Calculated properties

| formula | system | method | remark | result |
|---|---|---|---|---|
| SiF₃-OSiH₃ + OH⁻ + N(CH₃)₄⁺ reaction (aqueous, Si-O cleavage, SiO₂ cluster model) | reactants plus 3 explicit H2O, preformed etchant complex conc. 1 M, associative mechanism | ωB97M-V/SMD//B3LYP-D4 | this method missed its lab check | Gibbs energy of the reactant complex relative to the separated reactants (25 °C) 30.2 kJ/mol; Gibbs energy of the first intermediate relative to the separated reactants (adduct, 25 °C) -84.5 kJ/mol; Gibbs energy of the second transition state relative to the separated reactants (Si-O forms, 25 °C) -50.6 kJ/mol; Gibbs energy of the second intermediate relative to the separated reactants (adduct, 25 °C) -58.7 kJ/mol; Gibbs energy of the third transition state relative to the separated reactants (2 H transfers, 25 °C) -12.7 kJ/mol; Gibbs energy of the third intermediate relative to the separated reactants (adduct, 25 °C) -35.7 kJ/mol |
| aqueous oxidation of the Si-H bond of Si(SiH3)(CH3)(OH)-H (a cluster model of silicon with carbon) by H2O2 | multistep oxidation in 1 M etchant with 3 extra explicit solvent waters | ωB97M-V/SMD//B3LYP-D4 | this method missed its lab check | Gibbs energy of the reactant complex relative to the separated reactants (25 °C) 24.7 kJ/mol; Gibbs energy of the intermediate relative to the separated reactants (adduct, 25 °C) 93.6 kJ/mol; Gibbs energy of the second transition state relative to the separated reactants (H-O forms, Si-H breaks, O-O breaks and H transfer, 25 °C) 121.1 kJ/mol; Gibbs energy of the product complex relative to the separated reactants (25 °C) -427.5 kJ/mol |
| Si-O bond breaking by HF₂⁻(aq) in SiO₂ modeled as a Si(OH)₃-OSi(OH)₃ cluster | associative attack at 1 molar etchant, with 2 more water molecules included explicitly | ωB97M-V/C-PCM//B3LYP-D4 | this method missed its lab check | Gibbs energy of the reactant complex relative to the separated reactants (25 °C) -11.9 kJ/mol; Gibbs energy of the first transition state relative to the separated reactants (Si-F forms, 25 °C) 33.4 kJ/mol; Gibbs energy of the intermediate relative to the separated reactants (adduct, 25 °C) 15.0 kJ/mol; Gibbs energy of the second transition state relative to the separated reactants (Si-O breaks and H transfer, 25 °C) 24.3 kJ/mol; Gibbs energy of the product complex relative to the separated reactants (25 °C) -5.0 kJ/mol |
| the aqueous cleavage of the Ge-Si bond of Ge(SiH3)F2-SiH3 (a cluster model of SiGe) by HF | 3 further explicit waters, etchant at 1 mol/L, direct path with no adduct | LC-ωPBE-D3(BJ)/SMD//B3LYP-D4 | this method missed its lab check | Gibbs energy of the reactant complex relative to the separated reactants (25 °C) 19.1 kJ/mol; Gibbs energy of the transition state relative to the separated reactants (Ge-F forms, Ge-Si breaks and 3 H transfers, 25 °C) 173.2 kJ/mol; Gibbs energy of the product complex relative to the separated reactants (25 °C) -1.8 kJ/mol |